Crystal  Symmetry  Case  Theory  Energy of substitution [eV]
orthorhombic niobium platinum silicide NbPtSi  Pnma  substitutional Co on the Pt site, 1 out of 8  DFT-PBEsol  0.2